| Crystal | Symmetry | Method | Result |
|---|---|---|---|
| Zr₂TiAl₃ | P6₃/mmc, hexagonal | r2SCAN | ⟨q_Bader⟩(Zr) 0.98 e; ⟨q_Bader⟩(Ti) 0.62 e; ⟨q_Bader⟩(Al) -0.86 e |
| CeYGeCl2 | P3m1 | r2SCAN+rVV10 | ⟨q_Bader⟩(Ce) 1.67 e; ⟨q_Bader⟩(Y) 1.86 e; ⟨q_Bader⟩(Ge) -1.94 e; ⟨q_Bader⟩(Cl) -0.79 e |
| Zr₃Ir₂Pd | Cmmm, orthorhombic | r2SCAN | ⟨q_Bader⟩(Zr) 1.64 e; ⟨q_Bader⟩(Ir) -1.82 e; ⟨q_Bader⟩(Pd) -1.29 e |
| 2H-WTe₂ | - | r2SCAN+rVV10 | ⟨q_Bader⟩(W) 0.73 e; ⟨q_Bader⟩(Te) -0.36 e |
| ScAuZnGa | F-43m, cubic | r2SCAN | ⟨q_Bader⟩(Sc) 1.53 e; ⟨q_Bader⟩(Au) -1.31 e; ⟨q_Bader⟩(Zn) 0.22 e; ⟨q_Bader⟩(Ga) -0.44 e |
| Th₂AlH₄ | I4/mcm, tetragonal | r2SCAN | ⟨q_Bader⟩(Th) 1.77 e; ⟨q_Bader⟩(Al) -0.94 e; ⟨q_Bader⟩(H) -0.65 e |
| La4AgTe3 | P2/c | r2SCAN+rVV10 | ⟨q_Bader⟩(Ag) -1.60 e; ⟨q_Bader⟩(La) 1.49 e; ⟨q_Bader⟩(Te) -1.45 e |
| K₃MoO(SH)S₃ | Pmn2₁, orthorhombic | r2SCAN+rVV10 | ⟨q_Bader⟩(K) 0.84 e; ⟨q_Bader⟩(Mo) 1.94 e; ⟨q_Bader⟩(O) -0.99 e; ⟨q_Bader⟩(H) -0.08 e; ⟨q_Bader⟩(S) -0.85 e |
| Sc₇Rh₂Se₂ | Imm2, orthorhombic | r2SCAN | ⟨q_Bader⟩(Sc) 1.34 e; ⟨q_Bader⟩(Rh) -3.04 e; ⟨q_Bader⟩(Se) -1.65 e |
| Am₃SbO₃ | C2/m, monoclinic | r2SCAN | ⟨q_Bader⟩(Am) 1.74 e; ⟨q_Bader⟩(Sb) -1.22 e; ⟨q_Bader⟩(O) -1.33 e |
| LaYBi2 | R-3m | r2SCAN+rVV10 | ⟨q_Bader⟩(La) 1.55 e; ⟨q_Bader⟩(Y) 1.71 e; ⟨q_Bader⟩(Bi) -1.63 e |
| Cu₂TiSn | P6₃/mmc, hexagonal | r2SCAN | ⟨q_Bader⟩(Cu) -0.59 e; ⟨q_Bader⟩(Ti) 1.38 e; ⟨q_Bader⟩(Sn) -0.19 e |
| AgW6Te6 | C2/m | r2SCAN+rVV10 | ⟨q_Bader⟩(Ag) 0.22 e; ⟨q_Bader⟩(W) 0.47 e; ⟨q_Bader⟩(Te) -0.51 e |
| Fe₂Ni₈Si | C2/m, monoclinic | r2SCAN | ⟨q_Bader⟩(Fe) 0.44 e; ⟨q_Bader⟩(Ni) -0.15 e; ⟨q_Bader⟩(Si) 0.35 e |
| Hf2FeCoRh2Al2 | P-4m2 | r2SCAN | ⟨q_Bader⟩(Hf) 1.59 e; ⟨q_Bader⟩(Fe) -0.91 e; ⟨q_Bader⟩(Co) -0.92 e; ⟨q_Bader⟩(Rh) -2.22 e; ⟨q_Bader⟩(Al) 1.54 e |
| Rb₂Cu₂ThTe₄ | C2/m, monoclinic | r2SCAN+rVV10 | ⟨q_Bader⟩(Rb) 0.78 e; ⟨q_Bader⟩(Cu) 0.20 e; ⟨q_Bader⟩(Th) 2.02 e; ⟨q_Bader⟩(Te) -0.99 e |
| Ca₂MgPd₂ | Immm, orthorhombic | r2SCAN | ⟨q_Bader⟩(Ca) 1.33 e; ⟨q_Bader⟩(Mg) 1.22 e; ⟨q_Bader⟩(Pd) -1.94 e |
| Ba(XeF₂)₅(AsF₆)₂ | Fmmm, orthorhombic | r2SCAN | ⟨q_Bader⟩(Ba) 1.82 e; ⟨q_Bader⟩(As) 3.27 e; ⟨q_Bader⟩(Xe) 1.26 e; ⟨q_Bader⟩(F) -0.67 e |
| NiCoSe₄ | C2/m, monoclinic | r2SCAN+rVV10 | ⟨q_Bader⟩(Ni) 0.47 e; ⟨q_Bader⟩(Co) 0.53 e; ⟨q_Bader⟩(Se) -0.25 e |
| Ba₃Rh₄Ge₁₆ | I4/mmm, tetragonal | r2SCAN | ⟨q_Bader⟩(Ba) 1.28 e; ⟨q_Bader⟩(Rh) -0.77 e; ⟨q_Bader⟩(Ge) -0.05 e |
| Ca₂NiIrO₆ | C2/m, monoclinic | r2SCAN+U | ⟨q_Bader⟩(Ca) 1.62 e; ⟨q_Bader⟩(Ni) 1.40 e; ⟨q_Bader⟩(Ir) 2.25 e; ⟨q_Bader⟩(O) -1.15 e |
| La₂H₄S | R-3m, rhombohedral | r2SCAN | ⟨q_Bader⟩(La) 1.89 e; ⟨q_Bader⟩(H) -0.62 e; ⟨q_Bader⟩(S) -1.29 e |
| V5Ir4Pt | P4/mmm | r2SCAN | ⟨q_Bader⟩(V) 1.17 e; ⟨q_Bader⟩(Ir) -1.18 e; ⟨q_Bader⟩(Pt) -1.11 e |
| Y₂MgTe₄ | Fd-3m, cubic | r2SCAN+rVV10 | ⟨q_Bader⟩(Y) 1.88 e; ⟨q_Bader⟩(Mg) 1.61 e; ⟨q_Bader⟩(Te) -1.34 e |